DFT results

At the PBE0-D3(BJ)/SMD//B3LYP-D4 with no outer waters and a literature proton hydration energy level, H⁺ dissociation from aqueous [Te(C3H2O4)(OH)5]⁻ to form [TeO(C3H2O4)(OH)4]²⁻ (ligand, in any protonation state: malonate) (remark: the same calculation in ωB97M-V/SMD missed its lab check; the method's mean absolute error on like measurements is 4.1 log units) shows a pKa at 25 °C of 9.8.